DFT results

| crystal | case | theory | remark | isotropic ⁷³Ge hyperfine coupling a [MHz] | axial ⁷³Ge hyperfine coupling b (A∥ = a + 2b) [MHz] |
|---|---|---|---|---|---|
| zincblende SiGe | C at an interstitial site (C_{i}), an ordered alloy, charge -1, spin 1/2, about Cs symmetry, nucleus: Ge with 4 Si at 2.37 to 2.40 Å, 3.72 Å from the atom with the most spin, mean of 2 alike | HSE06 | the isotropic part lacks core polarization | -14.1 | -1.23 |